Computed values

formula	space group	case	theory	remark	result
Al/Ru-terminated RuAl(110) slab with F substituted for one of its top-layer Ru atoms	-	F relaxes off the site	r2SCAN+rVV10 on rescaled rev-vdW-DF2 geometries	the same calculation in rev-vdW-DF2 missed its lab check on pure metals; the slab may have a lower magnetic state	incorporation energy of F in place of Ru (F supplied by gaseous HF minus ½ H<sub>2</sub>, displaced atom going to crystalline Ru) -0.89 eV; E<sub>seg</sub> (vs. equivalent site 4.2 Å deep, negative when this site is preferred) -3.46 eV
clean Cu<sub>2</sub>O(111) surface	-	reaction Cu* + BCl3(g) → [1 B in Cu's place, with 2 Cl adsorbed]* + CuCl(g) at a top Cu atom (originally bonded to 1 O), 1.24 nm² cell	rev-vdW-DF2//r2SCAN+rVV10	not checked against measurements; a state may be metastable; its electronic state is in doubt	conversion energy ΔE<sub>conv</sub> -1.35 eV
ionizing electron–SnH(OH)3 collision producing SnH(OH)2 + OH⁺ + 2e in the gas phase	-	-	CCSD(T)//ωB97X-D3(BJ)	not checked against measurements	thermodynamic threshold (T = 0 K) 16.93 eV
Heusler ScCu<sub>2</sub>In	#225	-	r2SCAN + SOC	not checked against measurements	G/A (ballistic) across (001) 0.530 ×10¹⁵ S/m²; G/A (ballistic) across (110) 0.541 ×10¹⁵ S/m²; G/A (ballistic) across (111) 0.578 ×10¹⁵ S/m²; orientation-averaged ballistic conductance per unit area 0.552 ×10¹⁵ S/m²
gaseous diiodosilane (SiH2I2)	-	Si atom (bonded to 2 H and 2 I), isolated molecule	RPBE ΔSCF on r2SCAN+rVV10 geometries	-	silicon 2p3/2 ionisation energy referred to the vacuum level and calibrated against one measured line 107.84 eV; ΔE<sub>B</sub>(Si 2p3/2) relative to Si bound to 4 H in SiH<sub>4</sub>(g) 0.74 eV
substrate-free ZrO<sub>2</sub> film 6 cation layers thick, cut parallel to the (001) plane of the tetragonal P42/nmc crystal	-	indexed on a 3.6 × 3.6 × 5.2 Å cell, with 2 NH3 taken up on each face per 26 Å² cell	HSE06 on r2SCAN+rVV10 geometries	not checked against measurements	bulk energy of the parent phase with respect to monoclinic P21/c bulk 95.3 meV per cation
β-gallium oxide	#12	Ta replacing Ga, on the 4i site with 6 O neighbours at a mean 2.00 Å	HSE	-	minimum Ta–O interatomic distance in charge state +2 1.92 Å; displacement of Ta from the lattice site in charge state +2 0.05 Å; minimum Ta–O interatomic distance in charge state +1 1.97 Å; displacement of Ta from the lattice site in charge state +1 0.03 Å
amorphous HfO2 with 6.7 OH per nm²	-	reaction O-[C4H12NSi]* + Hf(NEtMe)4 → O-Hf(NEtMe)3* + [C4H12NSi]NEtMe (Hf(NEtMe)4 = tetrakis(ethylmethylamido)hafnium) at a full inhibitor layer of bis(dimethylamino)dimethylsilane (bound by SiMe2(NMe2)2 + H* → SiC4H12N* + C2H7N; 1.7 per nm²), 1.19 nm² cell, gas at 10 Pa	transition-state theory on optB88-vdW//r2SCAN+rVV10	not checked against measurements; a higher saddle may lie on the way; from a constrained structure, not a true saddle; one patch of a glass that a learned potential made; other bonds change too; the true top may be higher; with estimated vibrations	log10 of the surface reaction rate constant relative to the adsorbed state, k in s⁻¹, T = 250 °C -7.2
a-In–Ga–Zn–O with cation ratio In:Ga:Zn = 1:3:2	-	Zn atom (bonded to 5 O at 1.95 to 2.32 Å), defect-free, quenched sample 4	LAK on r2SCAN geometries	such values missed their lab check; a learned potential made the glass	⁶⁷Zn quadrupole coupling constant (C_Q) 22.4 MHz
zinc-blende gallium antimonide	#216	N replacing Sb	DD-RSH-CAM	an unsure finite-size correction; spin-orbit coupling matters here, and is left out; may be too deep; a lower state may be missing; a charge may not be stable; a less sure level	(0/1-) charge transition level above the VBM 0.64 eV; (0/1-) charge transition level below the CBM 0.37 eV
the gas-phase ion-pair formation e⁻ + COS → CS⁺ + O⁻ + e⁻	-	-	CCSD(T)//ωB97X-D3(BJ)	not checked against measurements	thermodynamic threshold (T = 0 K) 16.75 eV
Pb adatom on free-standing graphene with a 21.8° tilt grain boundary of pentagon-heptagon pairs	-	-	r2SCAN+rVV10	not checked against measurements; assumes that the spin changes freely	ΔE‡ for passage through the sheet, relative to the landing site 9.79 eV
gaseous TaBr5	-	name: tantalum pentabromide	PBE0-D3(BJ)//ωB97X-D3(BJ)	not checked against measurements	vertical ionisation energy (VIE) 9.73 eV; AIE (cation rearranges) 9.14 eV; vertical EA 2.51 eV; adiabatic electron affinity (AEA) 2.71 eV; first VDE of the corresponding monoanion 2.87 eV
low-density non-crystalline InGaZnO<sub>4</sub> (mass density 5.53 g/cm³)	-	O atom (of a hydroxyl; neighbours In at 2.18 Å (which has 5 O), In at 2.30 Å (5 O), In at 2.35 Å (6 O); H at 0.977 Å; 0.98 Å from the defect) at interstitial H (charge +1; as a hydroxyl; nearest metals In at 2.6 Å, In at 2.6 Å, In at 2.7 Å, Ga at 2.8 Å and Ga at 2.8 Å)	LAK on r2SCAN geometries	such values missed their lab check; a learned potential made the glass; includes a lasting rearrangement of the glass	C_Q(¹⁷O) -5.25 MHz; η<sub>Q</sub> 0.47
intermediate complex in the ligand exchange MoI<sub>4</sub> + AlH<sub>3</sub> → MoHI<sub>3</sub> + AlH<sub>2</sub>I in the gas phase	-	triplet, with both the old and the new bonds, off the path	ωB97X-D3(BJ)	-	S<sub>rel</sub> (298 K, 1 bar, separated reactants as zero) -135.7 J/(mol K); length of the additional Mo-Al bond between the two reactants 2.98 Å; Mo-Al Mayer bond order (extra bond between the reactants) 0.25; overall charge on the first reactant's atoms by Hirshfeld (stockholder) partitioning 0.12 e; excess of spin-up over spin-down electrons on the first reactant's atoms 1.97
amorphous SiO<sub>2</sub> with 4.1 OH/nm²	-	reaction O-H* + Hf(NMe2)4 → O-Hf(NMe2)3* + HNMe2 (Hf(NMe2)4 = tetrakis(dimethylamido)hafnium) at a full inhibitor layer of methanesulfonic acid (bound by MeSO3H + OH* → CH3SO3* + H2O; 3.4 per nm²), 1.45 nm² cell, gas at 10 Pa	transition-state theory on optB88-vdW//r2SCAN+rVV10	not checked against measurements; from a constrained structure, not a true saddle; one patch of a glass that a learned potential made; the slab has a lower form; with estimated vibrations	log10 of the net rate per site in s⁻¹ at 150 °C, ignoring competing reactions -13.3; log10 of the net rate per site in s⁻¹ at 250 °C, ignoring competing reactions -11.8; log10 of the net rate per site in s⁻¹ at 350 °C, ignoring competing reactions -10.7
Si(100) 2×1 with both atoms of every dimer bearing one Br	-	etch step (*Si)2(*SiBr)SiBr + HBr(g) → (*Si)2SiBr2 + *SiHBr (HBr breaking the Si-Si dimer bond), 1.18 nm² cell	transition-state theory on ωB97M-V//r2SCAN+rVV10	r2SCAN+rVV10 missed its lab check on barriers	base-10 logarithm of the forward rate per unoccupied site in s⁻¹, from the gas at 1 Torr, 25 °C -30.9; base-10 logarithm of the forward rate per unoccupied site in s⁻¹, from the gas at 1 Torr, 250 °C -16.6; base-10 logarithm of the forward rate per unoccupied site in s⁻¹, from the gas at 1 Torr, 600 °C -8.8; log10 of the rate coefficient in s⁻¹ for crossing the activation barrier from the adsorbed state, 25 °C -25.1; log10 of the rate coefficient in s⁻¹ for crossing the activation barrier from the adsorbed state, 250 °C -9.6
interstitial H near the interface of SiO2 on the polar faces of 4H-SiC	-	2.0 Å into the amorphous SiO2 from interface 2, the C face, (000-1), of 4H-SiC against SiO2, bonded to 1 O at charge +1, bonded to 1 C at charge -1	r²SCAN	one site in one model; a metastable level in HSE06; the H stays a proton, with its electrons on the stack's own atoms; its depth differs with its charge; the same calculation in HSE06 missed its lab check	(0/-1) charge transition level above the VBM of 4H-SiC 0.90 eV
[Ni(SO<sub>4</sub>)<sub>2</sub>(H<sub>2</sub>O)<sub>4</sub>]2- in aqueous media	-	octahedral, triplet, ligand bound by 2 sulfuryl O; ligand, in any protonation state: sulfate	B3LYP-D4/C-PCM with 12 explicit outer waters	a structure keeps a stray imaginary mode	mean bond length from Ni to the ligand's sulfuryl O 2.089 Å; average Ni–OH₂ bond length 2.103 Å; count of donated hydrogen bonds to outer-sphere water 3; number of H-bonds accepted by the solute from the outer waters 11
aluminum nitride	#186	periodically ordered alloy containing 1 Sc_Al per 6 Al lattice sites, wurtzite structure, neutral Al5ScN6 cell of symmetry P31m, in shear on (10-10) along [-12-10], other stresses relaxed	r²SCAN	-	τ<sub>true</sub>(γ = 1.4%) 1.47 GPa; τ<sub>true</sub>(γ = 3.5%) 3.64 GPa; τ<sub>true</sub>(γ = 7%) 7.02 GPa; τ<sub>true</sub>(γ = 10.5%) 9.95 GPa; τ<sub>true</sub>(γ = 14%) 12.3 GPa; τ<sub>true</sub>(γ = 17.5%) 13.9 GPa
Ga-doped 4H-SiC (P6₃mc, 1.56% of C sites substituted, 7.6×10²⁰ cm⁻³)	-	periodic array of neutral dopants, site beside 4 Si (hexagonal), at the undoped r2SCAN lattice, site symmetry 3m, no spin-orbit coupling	TASK on r2SCAN geometries	not checked against measurements; another form is close in energy, and other methods may prefer it	percentage contribution of gallium to the conduction band minimum (CBM) 1.9 %; conduction band edge spin splitting (minority minus majority) 0.009 eV
a-In–Ga–Zn–O with cation ratio In:Ga:Zn = 1:2:1	-	O atom (bonded to 1 In, 1 Ga and 1 Zn; 3.92 Å from the defect) at an O vacancy (charge +2; the missing O was bonded to 2 Ga and 1 Zn; nearest metals Zn at 2.2 Å, Ga at 2.3 Å, Ga at 2.3 Å, Ga at 3.0 Å and Ga at 3.2 Å)	HSE06 on r2SCAN geometries	such values missed their lab check; a learned potential made the glass	C_Q(¹⁷O) 4.72 MHz
loss of one H atom from adsorbed CH<sub>3</sub>NH to the surface, forming CH<sub>3</sub>N* and H*, on Si-terminated NbSi<sub>2</sub>(10-12)	-	-	rev-vdW-DF2	-	N–H distance in the transition state, breaking bond 1.50 Å; ν<sub>imag</sub> of the transition state (magnitude, slab frozen) 1238 cm^-1; net Bader charge on the adsorbate in the activated complex -1.17 e; ZPE correction to E<sub>a</sub>,fwd -0.24 eV
B segregated to the Ir(111)/Ru(0001) coherent interface	-	one solute atom per 0.77 nm², matched at 1:1 surface cells, rotated by 0°, Ru strained by 0.5% and 0.5%	r²SCAN	not checked against measurements; an idealized interface, with no sites tried inside the Ru; the conductor would break within itself first	free-surface segregation energy from an interstitial site in bulk Ir (negative if bound) (solute on the Ru fracture surface) -1.08 eV
Zr at the Σ7 (321)[-111] symmetric tilt grain boundary in bcc Mo	-	one solute atom per 0.93 nm²	GGA-PBEsol	the same calculation in r2SCAN missed its lab check	segregation energy at the most stable site, relative to a substitutional site in bulk Mo (negative = favorable segregation) -0.89 eV
the reaction CoCp(CO)2* → CoCp(CO)* + CO* on Al/Co-terminated CoAl(110)	-	-	harmonic transition-state theory on RPBE//rev-vdW-DF2	the program warned about an electronic state; it probably has a faster way to split	log₁₀ of the forward rate constant k<sub>f</sub> (s⁻¹) at 200 °C 11.8; log₁₀ of the forward rate constant k<sub>f</sub> (s⁻¹) at 300 °C 11.9; log₁₀ of the forward rate constant k<sub>f</sub> (s⁻¹) at 400 °C 11.9; log10 of the site-normalized backward rate constant in s⁻¹ at unit coverages, 300 °C 4.5; log10 of the reactive sticking coefficient at 300 °C 0.0
bare ruthenium(0001)	-	dichlorobis(cyclopentadienyl)hafnium adsorbed on a full inhibitor layer of bis(dimethylamino)dimethylsilane (bound by SiMe2(NMe2)2 → SiC6H17N2* + ½ H2; 1.9 per nm²), less one molecule per cell,, 1.57 nm² cell, gas at 10 Pa	transition-state theory on rev-vdW-DF2//r2SCAN+rVV10	not checked against measurements; with estimated vibrations	log₁₀ of the equilibrium fractional surface coverage of the undissociated molecule at 250 °C, reactions excluded -4.6
HZO	#65	Al replacing Hf	r2SCAN with HSE06 band edges + a polaron self-interaction correction	this method missed its lab check on levels	zero-phonon transition energy for electron capture by the q = 0 defect 4.42 eV; reorganisation energy λ for electron capture by a centre of charge 0 1.41 eV; mean phonon energy E<sub>ph</sub> for capture of an electron by the 0 charge state 52 meV; lower-bound Huang-Rhys factor for capture of an electron by the defect with charge 0 27.3; classical NMP barrier (e⁻ capture, initial charge state 0) 1.60 eV; emission linewidth at room temperature for electron capture by the 0 charge state 0.73 eV
palladium silicide	#189	bound O–vacancy pair, with the vacancy on the Si site,, the lowest of the inequivalent Si sites, O next to 1 Si, host Si displaced off the lattice sites	r2SCAN+rVV10 on rescaled r2SCAN geometries	not checked against measurements	interstitial O–vacancy binding energy without zero-point correction (positive = attractive) 0.73 eV; O–vacancy binding energy (relative to interstitial O, positive for attraction, with r2SCAN ZPE correction) 0.74 eV
a free-standing (-111) film of 6 cation layers cut from monoclinic (P21/c) HfO2	-	bare, doped with 2 La for Hf and 1 O vacancy per 44 Å² cell, dopants in the second cation layer	r2SCAN+rVV10	not checked against measurements	energy of solution of lanthanum from hexagonal La<sub>2</sub>O<sub>3</sub>, forming monoclinic HfO<sub>2</sub> 0.840 eV per La; change in vacuum-level discontinuity on dopant incorporation (surface near the dopants minus remote surface) -0.83 eV
gas-phase reaction Ir(allyl)(CO)3 → Ir(CO)3 + allyl	-	-	PBE0-D3(BJ)	not checked against measurements	BDE_298 262.5 kJ mol⁻¹; ΔS of reaction at T = 298 K and p = 1 bar 196 J/(mol K)
Sb-doped SiGe (F-43m, 6.25% of Ge sites substituted, 1.5×10²¹ cm⁻³)	-	ordered alloy, periodic array of neutral dopants, at the undoped r2SCAN lattice, no spin-orbit coupling	HSE06 on r2SCAN geometries	this method missed its lab check	m*<sub>opt</sub> (undoped host, rigid bands, same electron concentration) 0.380 m_e; unscreened intraband plasma energy ħω_p of the dopant-free host with the Fermi level rigidly shifted to the same electron density 2.31 eV